First-principles data

We ran PET-OMat-S (machine-learned potential) on NaInHfF6 (P312, trigonal) and found that its cell volume per atom is 19.4 Å3/atom.